1. Sn2GeSi (Pmm2): PBEsol bulk elastic modulus 57 GPa
2. cubic SrCaSn2O6 (Fm-3m): MACE-MPA-0 (machine-learned potential) bulk elastic modulus 146 GPa
3. In2GaAlP4 (Cm): PET-OMAD-S (machine-learned potential) bulk elastic modulus 72 GPa
4. rhombohedral Na2TaNbO6 (R3): PBE bulk elastic modulus 114 GPa
5. cubic ordered Si0.625Ge0.375 (P-43m): GFN1-xTB (tight binding) bulk elastic modulus 79 GPa
6. rhombohedral scandium orthoaluminate (ScAlO3) (R3c): SevenNet-l3i5 (machine-learned potential) bulk elastic modulus 185 GPa [experiment: ScAlO3 (orthorhombic perovskite, Pnma): bulk modulus = 218 GPa (298 K)]
7. orthorhombic La2OSeS (Pmn21): SevenNet-l3i5 (machine-learned potential) bulk elastic modulus 60 GPa
8. tetragonal MnFe2Co (P4mm): PET-OMat-S (machine-learned potential) bulk elastic modulus 132 GPa
9. tetragonal AgFeAs (P4/nmm): SevenNet-l3i5 (machine-learned potential) (remark: doubtful: it relaxed to a cell whose proportions differ from the given one's by over 8%) bulk elastic modulus 107 GPa
10. cubic ordered Si0.375Ge0.625 (P-43m): GFN1-xTB (tight binding) bulk elastic modulus 74 GPa
11. Ti3CN2 (Immm): MACE-MPA-0 (machine-learned potential) bulk elastic modulus 285 GPa
12. trigonal Hf3ZrP4I4 (P3m1): PBE+D3(BJ) bulk elastic modulus 33 GPa